Calculated properties

Compound; Space group; Case; Functional; Remark; Result
ordered ZrSi₀.₅Ge₀.₅Te₀.₅Se₀.₅; Pmm2; -; r²SCAN; -; "max. Γ phonon freq. (computed cell) 317.5 cm-1; ΔE_mix vs. P4mm Zr₂Si₂TeSe and P4mm Zr₂Ge₂TeSe 4.429 meV atom⁻¹"
HfZr₂Pt₃Ni₃Zn₃; Imm2; -; PET-OMat-S (machine-learned potential); -; max. Γ phonon freq. (computed cell) 201.0 cm-1
AgBSSe; I212121; -; r2SCAN+D4; -; max. Γ phonon freq. (computed cell) 664.0 cm-1
Cs₂K₂ZnBi₂; R-3m; -; HSE; -; max. Γ phonon freq. (computed cell) 243.7 cm-1
Mg3Zn2S2SeTe2; Cm; -; GGA-PBEsol; -; "max. Γ phonon freq. (computed cell) 350.9 cm-1; ΔE_mix vs. Cm Zn₅S₂SeTe₂ and Cm Mg₅S₂SeTe₂ 40.66 meV atom⁻¹"
chalcopyrite CuGaS₂; -; -; r²SCAN; -; max. Γ phonon freq. (computed cell) 360.7 cm-1
KH₂N; Cm; -; HSE; -; max. Γ phonon freq. (computed cell) 3498 cm-1
CsK2BiF6; R3; -; r²SCAN; -; max. Γ phonon freq. (computed cell) 437.6 cm-1
ordered Al₀.₅In₀.₅Se₂; C2/m; -; rVV10; -; max. Γ phonon freq. (computed cell) 308.3 cm-1
ordered AlTe₀.₅Se₀.₅At; P-1; -; rVV10; -; "max. Γ phonon freq. (computed cell) 371.8 cm-1; ΔE_mix vs. C2/m AlSeAt and C2/m AlTeAt 3.665 meV atom⁻¹"
ordered BaMg₀.₅Zn₀.₅Ge; P-4m2; -; SevenNet-l3i5 (machine-learned potential); -; "max. Γ phonon freq. (computed cell) 204.9 cm-1; ΔE_mix vs. P4/nmm BaMgGe and P4/nmm BaZnGe 8.170 meV atom⁻¹"
ordered Cs₀.₅RbNa₁.₅As; R-3m; -; DFT-LDA; -; max. Γ phonon freq. (computed cell) 287.0 cm-1
RbTl₂CO₃F; P2₁/m; -; HSE; -; max. Γ phonon freq. (computed cell) 1465 cm-1
ordered Cs₀.₅Rb₁.₅Se; P-4m2; -; GGA-PBEsol; -; max. Γ phonon freq. (computed cell) 107.0 cm-1
Ba₂Cu₂STeSe; Cm; -; r²SCAN; -; "max. Γ phonon freq. (computed cell) 256.5 cm-1; ΔE_mix vs. C2/m Ba₂Cu₂SSe₂ and C2/m Ba₂Cu₂STe₂ 7.974 meV atom⁻¹"
wurtzite-stannite Cu₂CdGeS₄; Pmn2₁; -; GGA-PBEsol; -; max. Γ phonon freq. (computed cell) 382.4 cm-1
CsKWO₂F₄; Cm; -; r2SCAN+D3(BJ)-ATM; -; "max. Γ phonon freq. (computed cell) 881.1 cm-1; ΔE_mix vs. C2/m Cs₂WO₂F₄ and C2/m K₂WO₂F₄ 17.22 meV atom⁻¹"
ordered Cd₀.₅Hg₀.₅Te; P-4m2; -; r²SCAN; -; "max. Γ phonon freq. (computed cell) 143.6 cm-1; ΔE_mix vs. F-43m CdTe and F-43m HgTe 5.049 meV atom⁻¹"
SrPbBr₃Cl; Pmm2; -; r²SCAN; -; max. Γ phonon freq. (computed cell) 173.5 cm-1
VCu2; Cmcm; on the lattice of VAu2; MACE-MPA-0 (machine-learned potential); -; max. Γ phonon freq. (computed cell) 146.4 cm-1
Ca₃AuIn₂; P4/mmm; -; PET-OMat-S (machine-learned potential); doubtful: it relaxed to a cell whose proportions differ from the given one's by over 8%; max. Γ phonon freq. (computed cell) 192.5 cm-1
Zn2SSe; I-42d; -; Stillinger-Weber (force field); -; max. Γ phonon freq. (computed cell) 444.2 cm-1
AsP₃Te₆; Pm; -; r2SCAN+D3(BJ); doubtful: the cells may differ in a second way, such as a distortion that only some of them made, so their differences needn't come from the stated change; max. Γ phonon freq. (computed cell) 294.0 cm-1
NiPtAl₄; P4/mmm; -; HSE; doubtful; max. Γ phonon freq. (computed cell) 358.8 cm-1